We ran r2SCAN+rVV10 on Bi1 Pt1 Rh3 Te3 Y4 (R3m, No. 160) and found that its formation energy is -1.19 eV/atom.
We ran r²SCAN on Co1 Mn2 Ni1 (Fm$\bar{3}$m, No. 225) and found that its ρ is 7.89 g cm⁻³, its energy above the convex hull of competing phases is 10 meV/atom, its cohesive energy is 4.21 eV/atom and its DOS at the Fermi level is 0.42 per eV per atom.